r2SCAN+rVV10 with HSE06 band edges gives Pm-3m SmRh(111) on Pnma GeS(100) (remark: this method failed a lab check: a barrier's change between two metals on one substrate; 4f levels left out) an electron barrier of 0.45 eV and a hole barrier of 1.24 eV.
r2SCAN with HSE06 band edges gives AuCu3 in contact with Ga2AsP(110) (remark: this method failed its lab check) an electron barrier of 1.16 eV and a hole barrier of 0.65 eV.
r2SCAN with HSE06 band edges gives PdSi in contact with Si(111), with interfacial La (remark: this method failed its lab check) an electron barrier of 0.37 eV and a hole barrier of 0.75 eV.
r2SCAN with HSE06 band edges gives ZrOs2 on AlN(0001) (remark: this method failed its lab check) an electron barrier of 2.98 eV and a hole barrier of 2.63 eV.
r2SCAN with hybrid band edges gives amorphous Ba2Sc2O5 on SiGe3 (remark: a learned potential made the glass; this method failed its lab check) an electron barrier of 2.012 eV and a hole barrier of 1.912 eV.
r²SCAN predicts that Sn substituting for Ga at the Pd(001)/GaAs(001) interface (sheet concentration of 1.56×10¹⁴ atoms/cm²) (remark: a lone dopant may differ; an idealized interface; this method failed its lab check on Si and Ge) has an electron barrier of 0.56 eV and a hole barrier of 0.40 eV.
r2SCAN+rVV10 with HSE06 band edges gives P63/mmc PdTe(0001) on R-3m B6As(0001) (remark: this method failed a lab check: a barrier's change between two metals on one substrate) an electron barrier of 1.59 eV and a hole barrier of 1.80 eV.
r2SCAN with hybrid band edges gives the amorphous B0.5Ti0.5O1.07N0.46–SiGe3 interface (remark: a learned potential made the glass; this method failed its lab check) an electron barrier of 1.138 eV and a hole barrier of 2.112 eV.
r2SCAN with HSE06 band edges gives Rh in contact with 6H-SiC(000-1) (remark: this method failed its lab check) an electron barrier of 1.13 eV and a hole barrier of 1.77 eV.
r²SCAN gives interfacial Mo_Co in CoSi2(001)/Si0.5Ge0.5(001) (sheet concentration of 1.62×10¹⁴ atoms/cm²) (remark: a lone dopant may differ; an idealized interface; this method failed its lab check) an electron barrier of 0.50 eV and a hole barrier of 0.10 eV.
r2SCAN+rVV10 with HSE06 band edges gives Pm-3m PrHg(100) on P63cm YInO3(10-10) (remark: this method failed a lab check: a barrier's change between two metals on one substrate; 4f levels left out) an electron barrier of 0.03 eV and a hole barrier of 3.54 eV.
r2SCAN with HSE06 band edges predicts that Ga in contact with InGaAs2(001) (remark: this method failed a lab check: a barrier's change between two contacts on one III–V crystal; this method failed a lab check: a barrier's change between two nitrides or other such compounds on Si or Ge) has an electron barrier of 0.09 eV and a hole barrier of 0.43 eV.
r2SCAN+rVV10 with HSE06 band edges predicts that NiAl(110) on ZrSiO4(100) (zircon structure) has an electron barrier of 1.80 eV.
r2SCAN+rVV10 with HSE06 band edges gives the Cu(110)/ML SnS2 junction (remark: the sheet didn't stay whole; this method failed a lab check: a barrier's change between two contacts, against spectra) an electron barrier of 0.538 eV and a hole barrier of 1.926 eV.
r2SCAN+rVV10 with HSE06 band edges predicts that Pm-3m ScPd3(100) on I-4 Cu2ZnSnSe4(100) (remark: this method failed a lab check: a barrier's change between two metals on one substrate) has an electron barrier of 0.31 eV and a hole barrier of 0.45 eV.
r2SCAN+rVV10 with HSE06 band edges predicts that the GaN(11−20) (wurtzite type)/Pd(111) interface has an electron barrier of 1.61 eV. When Pd on GaN is measured, the Schottky barrier for electrons is 0.93 eV.